First-principles data

compound & symmetry & system & theory & remark & result \\
\hline
a-SiO$_{2}$ (4.1 OH/nm²) & - & band of the bend of OH bonded to Si (mixed with the motion of the slab's own bonds; the 3rd highest in wavenumber of 3 such; one mode per cell) at the reacting site before the step O-H* + O-Hf(OH)3* → (O)2Hf(OH)2* + H2O (earlier: HfCl4 binds at O-H and loses Cl as HCl, then H2O replaces the grafted group's Cl with OH, releasing HCl (three times)), cell area 1.5 nm² & DFT-PBEsol & not checked against measurements; one small patch, and a learned potential made the glass; rough, from few k-points & infrared intensity (per cell, summed over both in-plane directions) 260 km/mol \\
Al substituting for Ga near the a-Al$_{2}$O$_{3}$/a-InGaZnO$_{4}$ interface & - & layer: amorphous InGaZnO$_{4}$, distance from interface 1: 6.3 Å, bonded atoms: 4 O & DFT-r2SCAN & one site in one model; shallow levels aren't counted & stable charge across the gap of amorphous InGaZnO4 0.00 e \\
(Zn, Zr) co-doped layered hexagonal GaN with 8.33% Zn and 8.33% Zr on the cation sites, layers held flat & - & in-plane lattice fixed to that of wurtzite (0001) at -2% biaxial strain, one Ga$_{40}$Zn$_{4}$Zr$_{4}$N$_{48}$ special quasirandom structure & DFT-r2SCAN & not checked against measurements & energy relative to the wurtzite film 536.4 meV per formula unit \\
a-HfO$_{2}$/1L-MoS$_{2}$ heterostructure & - & O atom (bonded to 3 Hf at 2.02 to 2.21 Å; 2.2 Å from the defect's centre; 4.1 Å into the amorphous HfO2 from the interface) at an O vacancy (charge +2; 3.1 Å into the amorphous HfO2 from the interface) in a stack & PBEsol ΔSCF on HSE06+D3(BJ) geometries & atoms' shifts narrowly missed their lab check; one small model of the interface & core-level O 1s binding-energy shift (relative to the mean line inside the amorphous HfO2 without the defect) 0.72 eV; initial-state part of the O 1s shift (relative to the mean line inside the amorphous HfO2 without the defect) 0.83 eV; final-state (screening) part of the O 1s shift (relative to the mean line inside the amorphous HfO2 without the defect) -0.11 eV \\
reaction in water in which the ClO⁻ anion oxidizes the Ge–H bond of GeH$_{3}$-H & - & concerted oxidation with 3 additional explicit waters, etchant concentration 1 mol L⁻¹ & r²SCAN-D4/SMD//B3LYP-D4 & this method missed its lab check; B3LYP-D4 and ωB97M-V disagree, so the saddle may be misplaced; only the oxidant's O transfer was searched, and its Cl transfer may be much faster; ωB97M-V's barriers for Ge and SiGe are far above those from measured etch rates & Gibbs energy barrier at 25 °C (largest rise from the reactants or any minimum reached first) 80.7 kJ/mol; log10 of the Eyring rate per bond in s⁻¹ (25 °C, 1 mol/L of etchant) -1.3 \\
RuO$_{4}$ on Si(100)-(2×1) bearing a NH$_{2}$–H pair on every dimer in the same-side (non-alternating) arrangement along the row & - & 0.85 intact molecules per nm² & r²SCAN+rVV10 & the gap nearly closes, so it's sensitive to the cell and method; at best metastable, as a reacted form is lower in r2SCAN+rVV10; a bond of the surface opens & net Bader charge on the adsorbate -1.76 e; vacuum level shift on adsorption 0.50 eV \\
Pca2_1 ZrO$_{2}$ (001) slab in vacuum (6 cation layers) & - & polar c axis, 1×2 supercell, 2 OH⁻ adsorbed on the positive surface and as many H⁺ on the negative, 2 Nd substituting for Zr and 1 O vacancy, all per 53 Å² cell, dopants in the central layers & one-shot HSE06 on r²SCAN+rVV10 orbitals and geometries & not checked against measurements; includes a rearrangement of a face & solution energy (taking up hexagonal Nd2O3 and giving off monoclinic ZrO2) -0.142 eV per Nd \\
GaF$_{3}$(01$\bar{1}$2) with an extra GaF$_{3}$ formula unit & - & added Ga atom (originally bonded to 6 F) carrying 1 C2H5 (the surface has 1 F fewer), 2.01 nm² surface cell & r²SCAN+rVV10 & - & Bader charge of the Ga atom 1.79 e; total Bader charge of the ligands -0.20 e; outward displacement of the Ga atom 0.07 Å; length of the Ga atom's shortest bond to the surface 1.96 Å; number of the Ga atom's remaining bonds to the surface 5 \\
CoSi & P2$_{1}$3 & free-standing [111] nanowire (d = 1.32 nm), 98-atom Co$_{49}$Si$_{49}$ repeat unit, axial transport at 300 K & PBEsol on rescaled r²SCAN geometries & not checked against measurements & ballistic conductance 3.32 G₀; ballistic conductance per cross-sectional area 0.189 ×10¹⁵ S/m²; ratio to the bulk's ballistic conductance per area 2.43; ratio to the bulk's conductivity (at the same constant relaxation time) 1.85; share of the ballistic conductance in the majority spin channel 61 % \\
amorphous In-Ga-O with In:Ga = 1:5 & - & Ga atom (bonded to 5 O; 2.82 Å from the defect) at interstitial H (charge +1; as a hydroxyl; nearest metals Ga at 2.3 Å, Ga at 2.6 Å, Ga at 2.8 Å, Ga at 2.8 Å and Ga at 2.8 Å) & DFT-r2SCAN & not checked against measurements; a learned potential made the glass; without the cell's charged background, about 0.2 eV higher per unit of positive charge; with the core hole its sign may differ & initial-state Ga 1s binding-energy shift (relative to its element's mean in the defect-free film) 0.22 eV; initial-state Ga 1s binding-energy shift (relative to the same atom without the defect) 0.08 eV \\
oxidative addition reaction RhH(PF$_{3}$)$_{3}$ + NH$_{3}$ → RhH$_{2}$(NH$_{2}$)(PF$_{3}$)$_{3}$ in the gas phase & - & - & ωB97M-V//ωB97X-D3(BJ) & this method missed its lab check on transition metals' reaction enthalpies; a species has a lower, rearranged form; a species is a high-lying triplet, not what would really form & reaction enthalpy at 298 K 260.6 kJ/mol; Gibbs energy of reaction at 100 °C and 1 bar 298.8 kJ/mol; Gibbs energy of reaction at 200 °C and 1 bar 309.5 kJ/mol; Gibbs energy of reaction at 300 °C and 1 bar 319.9 kJ/mol; Gibbs energy of reaction at 400 °C and 1 bar 330.1 kJ/mol \\
P on Si's site with added H near the interface of nitrided SiO2 on the polar faces of 4H-SiC & - & d = 3.3 Å into 4H-SiC, interface 1, 4H-SiC (0001) (Si face)/nitrided SiO$_{2}$ & DFT-r2SCAN & one site in one model; the passivant doesn't stay bonded at the defect; the same calculation in HSE06 missed its lab check & transition level above valence band of 4H-SiC (+1/0) 1.16 eV \\
RhAl & Pm$\bar{3}$m & interstitial sulfur (S$_{i}$) diffusion, S$_{2}$ atmosphere at 1 bar, treated as a dilute solid solution with no compound precipitation & r²SCAN+rVV10 + harmonic transition-state theory on rescaled r²SCAN geometries and vibrations & not checked against measurements; the small cell strains the interstitial, raising its energy; the small cell strains the saddle, raising its energy & log10 of the permeability in atoms/(m s) (100 °C) -59.5; log10 of the permeability in atoms/(m s) (400 °C) -25.2; log10 of the permeability in atoms/(m s) (800 °C) -9.2 \\
aqueous deprotonation reaction [Co(C$_{2}$O$_{4}$)(H$_{2}$O)$_{4}$]⁺ → [Co(C$_{2}$O$_{4}$)(OH)(H$_{2}$O)$_{3}$] + H⁺ & - & ligand, in any protonation state: oxalate & DLPNO-CCSD(T)/CBS//B3LYP-D4 plus ωB97M-V/SMD solvation with no outer waters and a literature proton hydration energy & the same calculation in ωB97M-V/SMD missed its lab check; the method's mean absolute error on like measurements is 4.4 log units; a large T1 diagnostic & pKa at 25 °C 1.6 \\
HfO$_{2}$ + 12.5 at.% Sc + 6.25 at.% Mo (cation basis), orthorhombic Pbca, antipolar & - & cell and ions relaxed to zero stress, single Hf$_{26}$Sc$_{4}$Mo$_{2}$O$_{64}$ SQS cell & r²SCAN+rVV10 & not checked against measurements & theoretical band gap (counting any defect levels) 2.0 eV \\
PtAl$_{2}$ & Fm$\bar{3}$m & bismuth atom occupying an aluminum lattice site, chemical-potential range limited by precipitation of the pure elements or by vacancies forming spontaneously, without other compounds as competing phases & optB86b-vdW on r²SCAN geometries & not checked against measurements & solution energy (Pt-rich, Bi from bulk Bi) 0.57 eV; solution energy (Al-rich, Bi from bulk Bi) 1.89 eV \\
interstitial O near the interface of amorphous HfO2 on amorphous Al2O3 & - & 0.1 Å into the amorphous Al2O3 from interface 2, bonded to 1 Al + 2 Hf + 1 O at charge 0, bonded to 1 Al + 2 Hf at charge -2 & DFT-HSE06 & one site in one model; a metastable level; not converged with the cell's size; this method missed its lab check & transition level above valence band of amorphous Al2O3 (-1/-2) 1.17 eV; transition level below conduction band of amorphous Al2O3 (-1/-2) 4.26 eV \\
uncovered GaN(10$\bar{1}$0) & - & gain peak (mostly the rock of CH3 bonded to N; the 4th highest in wavenumber of 4 such) in the infrared difference spectrum (after less before, reacting groups only, field normal to the surface, 20 cm-1 line width) of the step Hf(NMe2)4 → Hf(NMe2)3* + NMe2*, cell area 1.0 nm² & r²SCAN+rVV10 & the product may have lower forms & harmonic wavenumber 1072 cm-1 \\
O interstitial near the amorphous SiO$_{2}$/amorphous InGaZnO$_{4}$ interface & - & in a-InGaZnO$_{4}$, 4.7 Å from interface 1, bonded to 1 In, 1 O and 1 Zn for q = +2, to 1 Ga, 1 In and 1 Zn for q = -2 & DFT-HSE06 & one site in one model; not converged with the cell's size; this method missed its lab check & effective correlation energy U (charge -1) -1.25 eV \\
amorphous Ga-Zn-O with Ga:Zn = 5:1 & - & O atom (bonded to 4 Ga at 1.87 to 2.11 Å), quenched sample no. 5, free of defects & HSE06 on r²SCAN geometries & such values missed their lab check; a learned potential made the glass & quadrupole coupling C_Q of ¹⁷O 2.75 MHz \\
Mn cluster with 5 atoms on Rh(111) & - & no chemical reaction with the support & r²SCAN+rVV10 & this method missed its lab check; the program warned about an electronic state; the slab's magnetism may be an artefact & energy of the heaped or upright form less the flat-lying form 1.71 eV \\
the transition state of the gas-phase ligand exchange Nb(CH3)3Cl2 + Zn(C2H5)2 → Nb(C2H5)(CH3)3Cl + Zn(C2H5)Cl & - & singlet path & ωB97X-D3(BJ) & - & Zn-Cl distance (forming bond) 2.30 Å; Zn-Cl Mayer bond order (forming bond) 0.52 \\
monoclinic Ga$_{2}$O$_{3}$ & - & chromium atom occupying a gallium lattice site, charge +3, on the Ga site with 4 O at 1.84 to 1.87 Å, atom: Ga with 6 O at 1.88 to 2.37 Å, 3.6 Å from the defect & DFT-r2SCAN & - & Bader charge of Ga (ground state) 1.99 e; change in the Bader charge of Ga (from the perfect crystal) -0.01 e \\
amorphous In-Ga-Zn oxide (In:Ga:Zn = 3:1:1) & - & O atom (bonded to 2 In, 1 Ga and 1 Zn; 3.17 Å from the defect) at an O vacancy (charge 0; the missing O was bonded to 4 In; nearest metals In at 1.8 Å, In at 1.9 Å, In at 2.3 Å, In at 2.8 Å and Zn at 3.8 Å) & LAK on r²SCAN geometries & such values missed their lab check; a learned potential made the glass; the structure isn't a minimum in HSE06; includes a lasting rearrangement of the glass & quadrupole coupling C_Q of ¹⁷O 1.33 MHz \\